DFT results

The (21-31) face of V3Tc3MnRu [#166] was studied in r²SCAN+rVV10, where its surface energy σ equals 3.5 J/m^2.